DFT results

crystal & symmetry & case & method & mean NN distance [Å] & slab thickness between the outermost nuclei [Å] & shortest interatomic distance [Å] \\
\hline
Au & Im-3m & (001) surface, 14.9 Å film & PBE & 2.845 & 13.10 & 2.821 \\